Compound  Space group  System  Functional  Remark  Result
Si40C44H60 model of a-SiC:H at 42 at% H  -  reaction Si-Si + H2S → Si-SH + H-Si of one molecule with one Si-Si bond, at one 2.39 Å bond picked for a low product, with the attacked Si bonded to 2 C and 2 Si, and the leaving Si to 1 H, 2 C and 1 Si at angles of 98°, 116° and 116° to the bond, at the transition state  r²SCAN+rVV10  the glass is a bond-switching model; other bonds change too  partial-Hessian imaginary frequency (remaining host atoms fixed) 942 cm-1; d(Si_attacked–Si_leaving) 2.77 angstrom; internuclear distance r between the attacked silicon and the sulfur of the attacking molecule 2.86 angstrom; S(molecule)–H(transferred) distance 1.94 angstrom; Si···H distance (leaving atom to transferred atom) 2.04 angstrom
amorphous HfOF2  -  reaction HfI4* → Hf vacancy + HfI4(g) at a top Hf atom (originally bonded to 6 F), 1.39 nm² cell  rev-vdW-DF2//r²SCAN+rVV10  not checked against measurements; a state may be metastable; one site of one small amorphous model  desorption energy (E_des) of the etch product 1.35 eV
NH2N adsorbed on Ir(100)  -  -  RPBE//rev-vdW-DF2  the same calculation in rev-vdW-DF2 missed its lab check  formation energy referenced to gas-phase NH3 and H2 1.51 eV
SiF3CH3_ads → SiF2CH3_ads + F_ads on silicon-terminated Mo5Si3(110)  -  -  optB88-vdW//rev-vdW-DF2  the same calculation in rev-vdW-DF2 missed its lab check  transition-state energy relative to the adsorbed reactant 1.01 eV; apparent activation barrier, referenced to the gas-phase reactant 0.61 eV
(0001) facet of LaF3  -  reaction La* + PEt3(g) → La(PEt3)* at a top La atom (originally bonded to 9 F), 1.33 nm² cell  r²SCAN+rVV10  not checked against measurements  ΔE of ligand uptake -1.11 eV
reactant complex of the gas-phase ligand exchange SiH(N(CH3)2)3 + Zn(C2H5)2 → SiH(CH2CH3)(N(CH3)2)2 + Zn(N(CH3)2)(C2H5)  -  singlet  PBE0-D3(BJ)//ωB97X-D3(BJ)  not checked against measurements  enthalpy relative to the separated reactants at 298 K -36.3 kJ/mol
RuF5* → RuF4* + F* on Ru(0001) precovered with 4.9 C2H5/nm²  -  1.02 nm² cell  optB88-vdW//rev-vdW-DF2  the same calculation in rev-vdW-DF2 missed its lab check on clean surfaces' barriers; the layer has a lower arrangement that the search missed; the search may have missed a lower arrangement of the layer; any barrier to entering the layer is left out; further bonds break past the saddle  apparent activation barrier, referenced to the gas-phase reactant -4.39 eV
nickel monosilicide  Pnma, No. 62  Hf-on-Ni substitution, rich limits set by the pure elements or spontaneous vacancies, ignoring other compounds  PBEsol on r²SCAN geometries  not checked against measurements  heat of solution of bulk hafnium at the Ni-rich limit 2.39 eV; heat of solution of bulk hafnium at the Si-rich limit 1.21 eV
hafnon (hafnium orthosilicate)  -  P-on-Si substitution complexed with a N-on-O substitution, charge -1, spin 1/2, about C1 symmetry, nucleus: N with 1 P at 1.56 Å and 2 Hf at 2.10 to 2.20 Å, part of the defect, 4.35 Å from the atom with the most spin  DD-PBE0 on HSE06 geometries  this charge is never the stable one  a_iso(¹⁴N) 0.89 MHz; ¹⁴N dipolar HFCC A_dip (A∥ = A_iso + 2A_dip) 0.08 MHz; CQ(¹⁴N) 1.58 MHz; Voronoi atomic spin population ρ 0.001 electrons
hydroxylated monoclinic ZrO2 (-111) facet with 4.5 μ-OH groups per nm²  -  Co atom (in C12H10Co2O6; bonded to 6 C and Co) of reacted dicobalt hexacarbonyl tert-butylacetylene (rearranged), coverage 0.75 per nm²  r²SCAN+rVV10  other products may be lower  shortest Co–C bond 1.76 angstrom; largest bonded Co–C distance 2.20 angstrom; interatomic distance between bonded Co atoms 2.43 angstrom; Δz above the uppermost heavy atom of the adsorbate-free surface 2.8 angstrom
aqueous Ga(OH)2(H2O)-OGa(OH)2(H2O)  -  before any attack on the bond shown by the dash  B3LYP-D4/C-PCM  -  d(Ga–O) for the bond to the leaving group 1.939 angstrom
layer of O atoms on the Al/Cu-terminated (001) facet of η2-CuAl (lattice axes ordered b < c < a)  -  1.23 nm² cell  r²SCAN+rVV10//rev-vdW-DF2  not checked against measurements; the surface itself rearranges; at best metastable in rev-vdW-DF2; lies above a mixture of thinner and denser layers in rev-vdW-DF2  integral formation energy per adsorbate at 6.5 nm⁻², referred to gaseous O2 -4.01 eV